Simulation summary

on Mo(321), the step Mo(cyclo-C(CHCH3)CHCHCHCHCH)(a) → Mo(a) + cyclo-C(CHCH3)CHCHCHCHCH(a) by rev-vdW-DF2 (remark: this method missed its lab check; no saddle, as the path falls straight to the products) => ΔE_max of the proposed path vs. adsorbed reactant 0.22 eV
loss of one H from SiH2OC(CF3)(CHC(CF3)(O))* to form SiHOC(CF3)(CHC(CF3)(O))* and H* on iridium (111) by rev-vdW-DF2 (remark: this method missed its lab check; a pose with a barely broken bond is lower; no saddle was found on the path) => ΔE_max of the proposed path vs. adsorbed reactant 0.00 eV
reaction Ru(acac)2(CO)* → Ru(acac)(CO)* + acac* on Ru(10-15), acac: acetylacetonate by rev-vdW-DF2 (remark: this method missed its lab check; the barrier may be far too high, as the path may not begin at the reactant's lowest pose; no saddle, and the path may rise further) => ΔE_max of the proposed path vs. adsorbed reactant 0.35 eV
breakdown of RhCl(CO)2* into RhCl(CO)* and CO* on an Rh(111) surface carrying a preadsorbed O layer of 9.9 atoms per nm², A = 1.01 nm² by RPBE//rev-vdW-DF2 (remark: the layer rearranges into a higher form than its reference, and a lower one may exist; the search may have missed a lower arrangement of the layer; the barrier may be far too high, as the top wasn't joined to the reactant; no saddle, as the path falls straight to the products) => ΔE_max of the proposed path vs. adsorbed reactant 1.41 eV, E_max of the proposed path vs. gas-phase reactant 0.98 eV